When interstitial H near the interface of HfO₂/SiO₂ on Si(001) (1.3 Å into the amorphous SiO2 from interface 1, the upper (001) face of Si against SiO2, bonded to 1 Si at charge +1, bonded to 1 Si at charge -1) is calculated with r²SCAN (remark: one site in one model; its rebonding leaves an atom further out short of a bond; not converged with the cell's size; the same calculation in HSE06 missed its lab check), the defect level (+1/-1) above EV of silicon is 0.07 eV.
When a regular Si-Si bond with added H and F near the interface of SiO2 on Si(001) (model 3) (1.6 Å into the Si from interface 1) is calculated with HISS (remark: one site in one model; one charge is only metastable; the passivant doesn't stay bonded at the defect; the defect moves or rebonds away from this site; its depth differs with its charge; the same calculation in HSE06 missed its lab check), the defect level (+2/+1) above EV of silicon is -0.63 eV.